Relaxed structures from a DFT study of these cases:
- the reaction Ti(HCOO)2* + F* + HCOOH(g) → Ti(HCOO)3* + HF(g) at a top Ti atom (originally bonded to 4 O and 2 F) on fluorinated anatase TiO2(101), with 10.3 F per nm²
- the reaction Ti(HCOO)3* + F* → Ti vacancy + TiF(HCOO)3(g) at a top Ti atom (originally bonded to 4 O and 2 F) on fluorinated anatase TiO2(101), with 10.3 F per nm²
- the reaction Ti* + 4 F* → Ti vacancy + TiF4(g) at a top Ti atom (originally bonded to 4 O and 2 F) on fluorinated anatase TiO2(101), with 10.3 F per nm²
- the reaction Ti* + 4 F* + 3 HCOOH(g) → Ti vacancy + TiF(HCOO)3(g) + 3 HF(g) at a top Ti atom (originally bonded to 4 O and 2 F) on fluorinated anatase TiO2(101), with 10.3 F per nm²
- a top Ti atom (originally bonded to 4 O and 2 F) carrying 2 HCOO (the surface has 2 F fewer) on fluorinated anatase TiO2(101), with 10.3 F per nm²
- a top Ti atom (originally bonded to 4 O and 2 F) carrying 3 HCOO (the surface has 3 F fewer) on fluorinated anatase TiO2(101), with 10.3 F per nm²

They can include metastable forms and reference structures, such as a clean host or a free molecule. Learned potentials proposed many of the starting structures, and made any amorphous part.

A slab (3 C, 21 F, 3 H, 90 O and 48 Ti atoms), relaxed in r2SCAN+rVV10 with the first 42 atoms held:
165
Lattice="11.3252 0 0 0 10.2475 0 0 0 35" pbc="T T F"
F 3.767 3.546 6.002
F 7.538 3.544 6.002
F 11.314 3.545 6
F 1.879 8.669 6.002
F 5.65 8.667 6.001
F 9.429 8.669 6.001
F 3.764 1.224 7.089
F 7.542 1.224 7.09
F 11.317 1.224 7.089
F 1.877 6.347 7.089
F 5.652 6.347 7.089
F 9.429 6.348 7.089
Ti 3.766 3.128 7.697
Ti 7.542 3.128 7.697
Ti 11.317 3.127 7.695
Ti 1.878 8.25 7.697
Ti 5.652 8.25 7.696
Ti 9.428 8.251 7.696
O 1.878 3.411 7.979
O 5.653 3.412 7.981
O 9.428 3.411 7.98
O 3.765 8.535 7.982
O 7.541 8.535 7.98
O 11.316 8.536 7.98
O 3.765 4.921 8.495
O 7.541 4.921 8.493
O 11.316 4.92 8.493
O 1.878 10.044 8.495
O 5.653 10.044 8.493
O 9.428 10.045 8.494
Ti 3.766 0.142 8.724
Ti 7.541 0.141 8.724
Ti 11.317 0.142 8.724
Ti 1.879 5.265 8.725
Ti 5.654 5.265 8.725
Ti 9.43 5.266 8.725
O 3.767 1.957 9.402
O 7.542 1.957 9.403
O 11.316 1.958 9.403
O 1.879 7.081 9.402
O 5.655 7.081 9.403
O 9.43 7.081 9.403
O 1.877 4.925 10.57
O 5.654 4.925 10.566
O 9.43 4.925 10.567
O 3.765 10.049 10.569
O 7.541 10.05 10.562
O 11.317 10.05 10.57
Ti 3.764 1.68 11.266
Ti 7.543 1.683 11.263
Ti 11.316 1.675 11.264
Ti 1.877 6.799 11.265
Ti 5.654 6.803 11.264
Ti 9.429 6.802 11.266
O 1.878 2.026 11.466
O 5.651 2.028 11.463
O 9.432 2.029 11.463
O 3.765 7.15 11.463
O 11.318 7.149 11.466
O 7.541 7.151 11.463
O 3.763 3.504 12.029
O 7.543 3.506 12.035
O 11.318 3.504 12.033
O 1.879 8.627 12.029
O 5.65 8.628 12.029
O 9.432 8.628 12.03
Ti 1.877 3.856 12.228
Ti 5.652 3.854 12.22
Ti 9.432 3.859 12.224
Ti 3.765 8.98 12.214
Ti 7.542 8.981 12.218
Ti 11.317 8.977 12.229
O 3.759 0.586 12.911
O 7.545 0.601 12.891
O 11.32 0.586 12.913
O 1.877 5.713 12.912
O 5.649 5.713 12.9
O 9.434 5.714 12.905
O 1.878 3.556 14.103
O 5.643 3.559 14.091
O 9.443 3.564 14.101
O 0.002 8.676 14.105
O 3.754 8.674 14.098
O 7.543 8.702 14.078
Ti 3.761 0.291 14.78
Ti 7.547 0.303 14.759
Ti 11.315 0.283 14.779
Ti 1.876 5.409 14.782
Ti 5.664 5.415 14.767
Ti 9.421 5.417 14.778
O 7.541 5.776 14.945
O 1.875 0.641 14.987
O 5.649 0.644 14.963
O 9.436 0.654 14.967
O 3.767 5.762 14.974
O 11.316 5.762 14.982
O 3.762 2.114 15.55
O 7.544 2.131 15.517
O 9.434 7.248 15.532
O 5.649 7.25 15.514
O 11.317 2.118 15.559
O 1.881 7.231 15.578
Ti 5.656 2.454 15.741
Ti 3.775 7.582 15.721
Ti 7.542 7.599 15.748
Ti 1.875 2.465 15.762
Ti 9.43 2.472 15.75
Ti 11.312 7.572 15.767
O 1.873 4.351 16.438
O 5.687 4.352 16.425
O 9.386 4.364 16.443
O 3.76 9.452 16.434
O 7.553 9.515 16.407
O 11.314 9.454 16.442
O 1.876 2.203 17.625
O 5.671 2.173 17.591
O 9.41 2.195 17.61
O 3.827 7.281 17.622
O 11.284 7.289 17.643
O 7.528 7.363 17.56
Ti 5.693 4.032 18.246
Ti 7.543 9.082 18.21
Ti 1.86 4.069 18.279
Ti 9.372 4.071 18.283
Ti 11.311 9.143 18.27
Ti 3.775 9.173 18.273
O 3.769 4.413 18.455
O 11.299 4.437 18.471
O 1.873 9.47 18.521
O 5.669 9.478 18.504
O 9.421 9.497 18.503
O 7.53 4.274 18.606
O 3.766 0.727 19.011
O 11.32 0.733 19.022
O 7.543 0.776 19.046
O 5.717 5.796 19.117
O 1.896 5.867 19.121
O 9.351 5.794 19.235
Ti 3.767 6.167 19.216
Ti 1.871 1.036 19.297
Ti 5.687 1.023 19.298
Ti 9.414 1.052 19.264
Ti 11.223 6.141 19.371
F 5.528 2.911 19.889
F 9.556 2.932 19.898
F 1.869 2.96 19.902
F 3.77 8.077 19.902
F 11.234 8.06 19.943
Ti 7.421 5.81 20.046
O 7.608 8.022 20.015
F 5.684 0.601 21.008
F 1.887 0.654 21.008
F 9.412 0.653 21.001
F 0.058 5.716 21.063
O 3.986 5.827 21.107
C 8.375 7.984 21.06
O 7.552 4.408 21.184
O 8.628 6.871 21.526
H 8.76 8.916 21.482
O 6.094 6.48 21.564
C 4.938 6.161 21.892
C 7.121 3.764 22.278
H 7.906 3.107 22.678
O 6.021 3.871 22.739
H 4.676 6.2 22.953

A slab (3 C, 21 F, 3 H, 90 O and 48 Ti atoms), relaxed in r2SCAN+rVV10 with the first 42 atoms held:
165
Lattice="11.3252 0 0 0 10.2475 0 0 0 35" pbc="T T F"
F 3.767 3.546 6.002
F 7.538 3.544 6.002
F 11.314 3.545 6
F 1.879 8.669 6.002
F 5.65 8.667 6.001
F 9.429 8.669 6.001
F 3.764 1.224 7.089
F 7.542 1.224 7.09
F 11.317 1.224 7.089
F 1.877 6.347 7.089
F 5.652 6.347 7.089
F 9.429 6.348 7.089
Ti 3.766 3.128 7.697
Ti 7.542 3.128 7.697
Ti 11.317 3.127 7.695
Ti 1.878 8.25 7.697
Ti 5.652 8.25 7.696
Ti 9.428 8.251 7.696
O 1.878 3.411 7.979
O 5.653 3.412 7.981
O 9.428 3.411 7.98
O 3.765 8.535 7.982
O 7.541 8.535 7.98
O 11.316 8.536 7.98
O 3.765 4.921 8.495
O 7.541 4.921 8.493
O 11.316 4.92 8.493
O 1.878 10.044 8.495
O 5.653 10.044 8.493
O 9.428 10.045 8.494
Ti 3.766 0.142 8.724
Ti 7.541 0.141 8.724
Ti 11.317 0.142 8.724
Ti 1.879 5.265 8.725
Ti 5.654 5.265 8.725
Ti 9.43 5.266 8.725
O 3.767 1.957 9.402
O 7.542 1.957 9.403
O 11.316 1.958 9.403
O 1.879 7.081 9.402
O 5.655 7.081 9.403
O 9.43 7.081 9.403
O 1.877 4.926 10.569
O 5.654 4.922 10.568
O 9.426 4.923 10.568
O 3.765 10.051 10.569
O 7.542 10.052 10.564
O 11.317 10.051 10.569
Ti 3.764 1.678 11.263
Ti 7.543 1.687 11.263
Ti 11.315 1.678 11.264
Ti 1.879 6.799 11.265
Ti 5.654 6.802 11.262
Ti 9.43 6.799 11.265
O 1.878 2.025 11.465
O 5.651 2.032 11.459
O 9.429 2.031 11.463
O 3.766 7.149 11.466
O 7.542 7.148 11.468
O 11.318 7.15 11.464
O 3.764 3.504 12.029
O 7.54 3.506 12.045
O 11.317 3.503 12.034
O 1.88 8.628 12.028
O 5.652 8.627 12.025
O 9.431 8.628 12.026
Ti 1.877 3.854 12.228
Ti 5.649 3.851 12.224
Ti 9.432 3.858 12.231
Ti 3.766 8.978 12.222
Ti 7.542 8.983 12.212
Ti 11.318 8.979 12.221
O 3.77 0.592 12.912
O 7.533 0.606 12.894
O 11.314 0.59 12.909
O 1.879 5.712 12.912
O 5.644 5.709 12.9
O 9.446 5.711 12.905
O 1.882 3.55 14.098
O 5.631 3.555 14.109
O 9.439 3.561 14.108
O 0 8.681 14.095
O 3.761 8.683 14.098
O 7.543 8.709 14.075
Ti 3.762 0.291 14.776
Ti 7.54 0.305 14.76
Ti 11.312 0.292 14.777
Ti 1.879 5.405 14.78
Ti 5.665 5.424 14.762
Ti 9.424 5.411 14.778
O 7.546 5.784 14.918
O 1.879 0.647 14.972
O 5.647 0.66 14.982
O 9.427 0.654 14.97
O 3.771 5.746 14.991
O 11.316 5.748 14.992
O 7.534 2.128 15.544
O 1.881 7.233 15.546
O 5.651 7.25 15.51
O 9.438 7.252 15.51
O 3.768 2.119 15.576
O 11.311 2.118 15.559
Ti 3.772 7.57 15.744
Ti 7.546 7.595 15.727
Ti 11.314 7.578 15.74
Ti 1.873 2.461 15.763
Ti 5.653 2.469 15.761
Ti 9.421 2.464 15.771
O 1.874 4.341 16.43
O 5.762 4.378 16.435
O 3.76 9.456 16.433
O 7.532 9.508 16.407
O 11.321 9.462 16.429
O 9.345 4.361 16.457
O 7.556 7.341 17.536
O 1.867 2.188 17.618
O 9.41 2.187 17.619
O 3.799 7.286 17.613
O 11.291 7.295 17.611
O 5.658 2.225 17.657
Ti 7.563 9.049 18.199
Ti 1.888 4.072 18.272
Ti 5.708 4.132 18.256
Ti 9.412 4.058 18.29
Ti 3.749 9.124 18.254
Ti 11.305 9.142 18.261
O 3.786 4.403 18.449
O 11.299 4.389 18.478
O 5.664 9.442 18.509
O 1.873 9.458 18.518
O 9.42 9.475 18.486
O 7.55 4.266 18.786
O 3.761 0.714 18.985
O 7.536 0.745 19.038
O 11.314 0.72 19.032
O 1.88 5.867 19.027
O 9.382 5.833 19.112
Ti 5.661 0.983 19.218
O 5.689 5.829 19.166
Ti 1.871 1.031 19.281
Ti 9.401 1.018 19.302
Ti 3.776 6.138 19.341
Ti 11.255 6.154 19.31
F 9.527 2.908 19.926
F 1.905 2.961 19.891
F 3.782 8.033 19.93
F 11.276 8.055 19.911
O 5.545 2.975 20.012
O 7.576 7.931 20.002
Ti 7.536 5.794 20.075
F 5.647 0.592 20.969
F 9.375 0.589 21.006
F 1.915 0.67 20.997
F 3.711 5.627 21.023
F 0.063 5.746 21.016
C 6.838 8.015 21.078
C 5.978 3.357 21.166
O 6.64 4.377 21.354
O 8.678 5.812 21.525
O 6.351 6.956 21.48
H 6.658 8.986 21.539
H 5.734 2.708 22.012
C 9.114 6.569 22.529
O 8.87 7.742 22.644
H 9.733 5.994 23.23

A slab (3 C, 21 F, 3 H, 90 O and 48 Ti atoms), relaxed in r2SCAN+rVV10 with the first 42 atoms held:
165
Lattice="11.3252 0 0 0 10.2475 0 0 0 35" pbc="T T F"
F 3.767 3.546 6.002
F 7.538 3.544 6.002
F 11.314 3.545 6
F 1.879 8.669 6.002
F 5.65 8.667 6.001
F 9.429 8.669 6.001
F 3.764 1.224 7.089
F 7.542 1.224 7.09
F 11.317 1.224 7.089
F 1.877 6.347 7.089
F 5.652 6.347 7.089
F 9.429 6.348 7.089
Ti 3.766 3.128 7.697
Ti 7.542 3.128 7.697
Ti 11.317 3.127 7.695
Ti 1.878 8.25 7.697
Ti 5.652 8.25 7.696
Ti 9.428 8.251 7.696
O 1.878 3.411 7.979
O 5.653 3.412 7.981
O 9.428 3.411 7.98
O 3.765 8.535 7.982
O 7.541 8.535 7.98
O 11.316 8.536 7.98
O 3.765 4.921 8.495
O 7.541 4.921 8.493
O 11.316 4.92 8.493
O 1.878 10.044 8.495
O 5.653 10.044 8.493
O 9.428 10.045 8.494
Ti 3.766 0.142 8.724
Ti 7.541 0.141 8.724
Ti 11.317 0.142 8.724
Ti 1.879 5.265 8.725
Ti 5.654 5.265 8.725
Ti 9.43 5.266 8.725
O 3.767 1.957 9.402
O 7.542 1.957 9.403
O 11.316 1.958 9.403
O 1.879 7.081 9.402
O 5.655 7.081 9.403
O 9.43 7.081 9.403
O 1.877 4.926 10.569
O 5.655 4.921 10.568
O 9.424 4.923 10.57
O 3.765 10.052 10.569
O 7.544 10.053 10.562
O 11.318 10.051 10.569
Ti 3.764 1.679 11.263
Ti 7.542 1.69 11.264
Ti 11.314 1.677 11.264
Ti 1.88 6.798 11.265
Ti 5.655 6.801 11.263
Ti 9.431 6.798 11.267
O 1.877 2.025 11.465
O 5.651 2.035 11.458
O 9.429 2.033 11.463
O 3.766 7.148 11.466
O 7.543 7.145 11.467
O 11.32 7.149 11.464
O 3.763 3.505 12.029
O 11.316 3.504 12.035
O 1.88 8.629 12.025
O 5.653 8.627 12.021
O 9.433 8.627 12.023
O 7.54 3.506 12.053
Ti 1.877 3.852 12.227
Ti 5.647 3.854 12.226
Ti 9.433 3.86 12.232
Ti 3.767 8.978 12.219
Ti 7.544 8.984 12.205
Ti 11.319 8.977 12.221
O 3.77 0.592 12.911
O 7.534 0.607 12.888
O 11.311 0.589 12.912
O 1.88 5.711 12.913
O 5.646 5.709 12.901
O 9.451 5.709 12.908
O 1.88 3.545 14.096
O 5.621 3.558 14.114
O 9.444 3.562 14.115
O 0.004 8.679 14.096
O 3.763 8.681 14.094
O 7.545 8.712 14.065
Ti 3.763 0.291 14.775
Ti 7.536 0.308 14.756
Ti 11.311 0.286 14.778
Ti 1.881 5.401 14.781
Ti 5.669 5.42 14.768
Ti 9.424 5.403 14.784
O 7.55 5.783 14.907
O 1.877 0.647 14.97
O 5.645 0.66 14.981
O 9.426 0.651 14.972
O 3.775 5.742 14.995
O 11.318 5.736 15
O 7.532 2.131 15.524
O 5.653 7.251 15.5
O 9.443 7.252 15.49
O 3.769 2.115 15.584
O 11.307 2.114 15.565
O 1.882 7.227 15.551
Ti 3.776 7.568 15.737
Ti 7.551 7.597 15.707
Ti 11.313 7.569 15.739
Ti 1.87 2.457 15.761
Ti 5.653 2.472 15.765
Ti 9.417 2.459 15.771
O 1.885 4.335 16.423
O 5.797 4.381 16.447
O 11.323 9.448 16.433
O 3.75 9.452 16.425
O 7.528 9.51 16.397
O 9.325 4.361 16.482
O 7.577 7.337 17.51
O 1.861 2.186 17.616
O 9.379 2.171 17.612
O 3.82 7.284 17.609
O 11.264 7.271 17.612
O 5.68 2.224 17.653
Ti 7.555 9.03 18.186
Ti 3.755 9.128 18.247
Ti 9.411 4.023 18.308
Ti 1.9 4.085 18.266
Ti 5.744 4.141 18.276
Ti 11.308 9.122 18.263
O 3.804 4.417 18.422
O 11.299 4.412 18.442
O 1.877 9.441 18.52
O 9.412 9.433 18.503
O 5.661 9.464 18.477
O 7.573 4.209 18.885
O 3.756 0.711 18.976
O 7.538 0.737 19.048
O 11.313 0.69 19.009
O 1.893 5.872 19.003
Ti 5.662 0.998 19.206
O 5.728 5.803 19.204
O 9.374 5.793 19.238
Ti 1.866 1.028 19.26
Ti 9.396 0.98 19.306
Ti 3.798 6.135 19.314
Ti 11.255 6.141 19.311
F 9.691 2.831 19.886
F 1.913 2.973 19.878
F 3.829 8.036 19.922
F 11.305 8.031 19.919
O 5.465 2.964 19.99
O 7.421 7.907 19.963
Ti 7.585 5.703 20.241
F 9.38 0.54 21.01
F 5.638 0.612 20.966
F 1.9 0.693 20.985
F 3.68 5.645 21.003
F 0.153 5.668 21.004
C 6.647 7.977 20.994
C 5.693 3.397 21.191
H 6.262 8.942 21.331
O 6.314 4.425 21.432
O 8.693 4.527 21.534
O 6.374 6.909 21.554
O 8.881 6.664 21.674
H 5.292 2.789 22.006
C 9.188 5.534 22.122
H 9.847 5.408 22.984

A slab (3 C, 21 F, 3 H, 90 O and 48 Ti atoms), relaxed in r2SCAN+rVV10 with the first 42 atoms held:
165
Lattice="11.3252 0 0 0 10.2475 0 0 0 35" pbc="T T F"
F 3.767 3.546 6.002
F 7.538 3.544 6.002
F 11.314 3.545 6
F 1.879 8.669 6.002
F 5.65 8.667 6.001
F 9.429 8.669 6.001
F 3.764 1.224 7.089
F 7.542 1.224 7.09
F 11.317 1.224 7.089
F 1.877 6.347 7.089
F 5.652 6.347 7.089
F 9.429 6.348 7.089
Ti 3.766 3.128 7.697
Ti 7.542 3.128 7.697
Ti 11.317 3.127 7.695
Ti 1.878 8.25 7.697
Ti 5.652 8.25 7.696
Ti 9.428 8.251 7.696
O 1.878 3.411 7.979
O 5.653 3.412 7.981
O 9.428 3.411 7.98
O 3.765 8.535 7.982
O 7.541 8.535 7.98
O 11.316 8.536 7.98
O 3.765 4.921 8.495
O 7.541 4.921 8.493
O 11.316 4.92 8.493
O 1.878 10.044 8.495
O 5.653 10.044 8.493
O 9.428 10.045 8.494
Ti 3.766 0.142 8.724
Ti 7.541 0.141 8.724
Ti 11.317 0.142 8.724
Ti 1.879 5.265 8.725
Ti 5.654 5.265 8.725
Ti 9.43 5.266 8.725
O 3.767 1.957 9.402
O 7.542 1.957 9.403
O 11.316 1.958 9.403
O 1.879 7.081 9.402
O 5.655 7.081 9.403
O 9.43 7.081 9.403
O 1.875 4.925 10.568
O 5.654 4.924 10.566
O 9.426 4.924 10.568
O 3.767 10.05 10.567
O 7.543 10.05 10.565
O 11.317 10.05 10.57
Ti 3.764 1.682 11.266
Ti 7.542 1.675 11.267
Ti 11.313 1.676 11.264
Ti 1.878 6.802 11.265
Ti 5.658 6.805 11.264
Ti 9.428 6.802 11.265
O 1.876 2.025 11.465
O 5.652 2.027 11.463
O 9.428 2.027 11.465
O 7.544 7.15 11.464
O 3.767 7.152 11.462
O 11.318 7.151 11.465
O 3.763 3.505 12.025
O 7.541 3.503 12.039
O 11.315 3.504 12.03
O 1.88 8.629 12.029
O 5.655 8.629 12.03
O 9.432 8.628 12.031
Ti 1.874 3.855 12.22
Ti 5.653 3.854 12.216
Ti 9.428 3.858 12.225
Ti 3.767 8.982 12.208
Ti 7.544 8.985 12.227
Ti 11.316 8.978 12.226
O 3.76 0.59 12.908
O 7.538 0.591 12.903
O 11.31 0.589 12.913
O 1.881 5.713 12.907
O 5.657 5.714 12.899
O 9.439 5.714 12.906
O 1.875 3.554 14.096
O 5.633 3.561 14.093
O 9.437 3.564 14.103
O 0.001 8.678 14.1
O 3.765 8.678 14.09
O 7.549 8.687 14.091
Ti 3.76 0.3 14.779
Ti 7.537 0.275 14.784
Ti 11.308 0.286 14.779
Ti 1.882 5.413 14.776
Ti 5.673 5.422 14.765
Ti 9.426 5.414 14.775
O 7.549 5.778 14.942
O 1.87 0.649 14.977
O 5.647 0.642 14.971
O 9.426 0.641 14.98
O 3.776 5.765 14.966
O 11.319 5.757 14.98
O 7.535 2.125 15.501
O 5.659 7.247 15.53
O 9.439 7.246 15.536
O 3.764 2.117 15.557
O 11.306 2.118 15.562
O 1.886 7.235 15.555
Ti 1.868 2.468 15.748
Ti 5.66 2.463 15.734
Ti 3.779 7.59 15.702
Ti 9.413 2.462 15.753
Ti 7.552 7.594 15.77
Ti 11.317 7.574 15.753
O 1.889 4.355 16.423
O 5.726 4.357 16.423
O 3.751 9.461 16.419
O 7.531 9.481 16.436
O 11.308 9.454 16.436
O 9.38 4.359 16.452
O 1.862 2.213 17.613
O 5.698 2.196 17.601
O 9.347 2.185 17.602
O 3.816 7.3 17.598
O 7.567 7.317 17.593
O 11.306 7.288 17.625
Ti 5.706 4.067 18.249
Ti 1.875 4.079 18.265
Ti 9.405 4.059 18.281
Ti 7.534 9.024 18.27
Ti 11.309 9.141 18.265
Ti 3.772 9.189 18.261
O 3.786 4.424 18.425
O 11.313 4.451 18.43
O 1.874 9.478 18.508
O 5.654 9.507 18.491
O 9.41 9.45 18.531
O 7.552 4.293 18.693
O 11.311 0.724 18.977
O 3.754 0.753 18.977
O 7.539 0.732 19.102
O 5.715 5.843 19.061
O 1.907 5.87 19.099
O 9.385 5.843 19.167
Ti 3.8 6.19 19.178
Ti 1.86 1.043 19.27
Ti 9.406 1.022 19.278
Ti 5.672 1.059 19.268
Ti 11.265 6.161 19.336
F 9.729 2.885 19.844
F 1.883 2.978 19.885
F 5.533 2.97 19.889
F 11.308 8.049 19.932
F 3.765 8.077 19.882
Ti 7.505 5.892 19.952
O 7.353 7.939 20.042
F 9.457 0.636 21.003
F 1.863 0.68 20.985
F 5.592 0.707 20.991
F 0.044 5.665 21.03
O 3.977 5.784 21.065
O 8.238 4.41 21.2
C 7.145 8.606 21.247
H 7.872 9.413 21.39
O 6.177 5.666 21.563
O 8.649 6.469 21.659
C 4.97 5.643 21.848
C 8.785 5.258 21.963
O 6.268 8.325 21.994
H 9.35 4.94 22.843
H 4.709 5.468 22.899

A molecule (3 C, 1 F, 3 H, 6 O and 1 Ti atoms), relaxed in r2SCAN+rVV10:
14
pbc="F F F"
Ti -0.142 -0.319 -0.325
F -0.75 -1.668 -1.262
O -0.816 1.263 -1.436
C -1.938 1.235 -0.845
O -2.102 0.391 0.07
H -2.736 1.931 -1.133
O 1.516 0.193 -1.413
C 2.217 -0.668 -0.8
O 1.668 -1.334 0.113
H 3.269 -0.822 -1.068
O -0.519 -1.095 1.559
C -0.045 -0.046 2.072
O 0.383 0.87 1.308
H -0.004 0.07 3.161
